Calculated properties

compound, symmetry, case, method, remark, result
SnC2O4, C2/c, -, HSE06+BSE, -, E_b (lowest direct exciton) 1.584 eV
ordered In0.25Al0.75P0.75Sb0.25, "Pmm2, #25", -1.5% biaxial strain in the (001) plane, DFT-r2SCAN, -, volume 23.4 Å³/atom
NaCaSeCl, "R3m, #160", -, WC, doubtful, hole effective mass (harmonic mean over directions) 0.910 m_e
Ba2SeH2, Fmmm, -, DFT-r2SCAN, -, frequency of the highest optical mode at Γ in the computed cell 908.0 cm-1
ordered Hf0.5Ti0.5Fe2, "F-43m, #216", -, GAM, doubtful, electronic density of states near the Fermi level (within about 0.2 eV) 0.541 states/eV per atom; spin polarisation of the electronic states near the Fermi level -8.62 %; largest atomic spin magnetic moment 2.468 μB
Pb2AuI7, "P-1, #2", -, DFT (LDA), doubtful, CBM effective mass 0.62 m_e
CsScCdBr6, P312, -, DFT-HSE06, -, heat of formation -1.71 eV/atom
CsBrF2, "Pnnm, #58", +1% biaxial strain in the (010) plane, SevenNet-0 (machine-learned potential), doubtful: it relaxed to a cell whose proportions differ from the given one's by over 8%, volume 29.6 Å³/atom